First-principles data

* Ti replacing Si at the (103)[010] STGB in C11b MoSi$_{2}$, one solute atom per 0.99 nm²: RPBE (remark: not checked against measurements) E$_{seg}$ at the most stable segregation site, relative to a substitutional site in bulk MoSi$_{2}$ (negative if bound) -1.36 eV
* B substituting for Si at the coincidence interface of tetragonal MoSi2(110) with bcc Ta(110), substituting for Si 0.2 Å from the interface plane, one solute atom per 1.06 nm², matched at 3:7 surface cells, rotated by 24.7°, Ta strained by 1.4% and -3.1%: r²SCAN (remark: not checked against measurements; an idealized interface, with no sites tried inside the Ta; the solute relaxes over 1 Å off that site) bulk-to-segregation-site energy difference for the solute, substitutional in bulk MoSi$_{2}$ as reference (negative = exothermic segregation) -0.22 eV
* tetragonal MoSi$_{2}$(110) ∥ Ti(0001) coincidence interface with P on an Si site, one solute atom per 0.71 nm², matched at 4:9 surface cells, rotated by 0.1°, Ti strained by 2.8% and 2.5%: RPBE (remark: not checked against measurements; an idealized interface, with no sites tried inside the Ti; a lower structure may exist; a lower, rearranged form isn't counted) E$_{seg}$ at the most stable segregation site, relative to a substitutional site in bulk MoSi$_{2}$ (negative if bound) -0.77 eV
* tetragonal MoSi$_{2}$(110) ∥ Ru(0001) coincidence interface with S on an Si site, one solute atom per 1.24 nm², matched at 7:19 surface cells, rotated by 4.2°, Ru strained by 1.6% and 1.3%: GGA-PBEsol (remark: not checked against measurements; an idealized interface, with no sites tried inside the Ru) E$_{seg}$ at the most stable segregation site, relative to a substitutional site in bulk MoSi$_{2}$ (negative if bound) -1.09 eV
* S substituting for Mo at the coincidence interface of tetragonal MoSi2(110) with TiN(001), one solute atom per 1.06 nm², matched at 6:12 surface cells, rotated by 1.7°, TiN strained by 2.7% and -3.8%: r²SCAN (remark: not checked against measurements; an idealized interface, with no sites tried inside the TiN; the solute relaxes over 1 Å off that site) E$_{seg}$ at the most stable segregation site, relative to a substitutional site in bulk MoSi$_{2}$ (negative if bound) -4.12 eV